Computed values

With HSE12, we obtain for the (100) facet of Ruddlesden-Popper barium orthostannate (8.3 Å film) a calculated minimum direct energy gap of 4.098 eV. Calculations on the (100) facet of La₂Rh₂In intermetallic (space group P4/mbm) (11.4 Å film) with DFT (PBEsol) yield a DOS within ~0.2 eV of E_F of 0.615 states/eV per atom. With DFT (PBEsol), we obtain for a neutral hafnium-on-zirconium antisite in hafnium zirconium chromium nitride Hf₂ZrCr₂N₅ (space group R3̄m) (40-atom cell, from the pure elements) a formation enthalpy of 0.13 eV. Calculations on titanium on the tungsten site in ordered ZrW₀.₅Mo₁.₅ (space group R3̄m) (1 in 4) with DFT (PBEsol) yield a substitution energy E_sub of -0.04 eV. With DFT (PBEsol), we obtain for a neutral Ge vacancy in SiGeO4 (space group Cmmm) (24-atom cell, from the pure elements) a formation enthalpy of 10.92 eV. With r2SCAN+D3(BJ)-ATM, we obtain for the (111) facet of palladium phosphide Pd₂P (space group Fm3̄m) (16.3 Å film) a calculated electronic band gap of 0.00 eV. With DFT (PBEsol), we obtain for a (110)-oriented slab of cesium rhodium nickel sulfide Cs₂Rh₂NiS₄ (about 8 Å thick (on the ordered crystal's own axes)) a cell length a of 5.889 Å, a cell parameter along the b axis of 14.81 Å, a mean NN distance of 2.488 Å and a height difference Δz between the highest and lowest atoms of 6.287 Å. With hybrid DFT (HSE06), we obtain for a neutral C-on-N antisite (site 3 of 3) in Ta4Nb4CN3 (space group P3m1) (48-atom cell) a DOS within ~0.4 eV of E_F of 0.339 states/eV per atom.